Calculations on Ni3Zn2Si in P63/mmc, No. 194 with a learned potential, on a structure that the potential relaxed and DFT didn't yield a volume by a learned potential, on a structure that it relaxed and DFT didn't of 12.00 Å³ per atom, a formation energy by a learned potential, on a structure that it relaxed and DFT didn't of -0.338 eV per atom and an energy above rivals by a learned potential, on a structure that it relaxed and DFT didn't of 59 meV per atom.
Calculations on Nb2VO4 in Pnnm, No. 58 with a learned potential, on a structure that the potential relaxed and DFT didn't yield a volume by a learned potential, on a structure that it relaxed and DFT didn't of 11.05 Å³ per atom, a formation energy by a learned potential, on a structure that it relaxed and DFT didn't of -2.386 eV per atom and an energy above rivals by a learned potential, on a structure that it relaxed and DFT didn't of 77 meV per atom.